{"formula": "CaH12O6I2", "sg": "P321", "case": "on the lattice of CaH12O6Br2", "xc": "HSE06", "calculated smallest direct gap [eV]": 5.040}
{"formula": "orthorhombic RuBi2PbO6", "sg": "No. 25", "case": "pressure: 4 GPa", "xc": "r²SCAN", "volume [Å³/atom]": 15.3}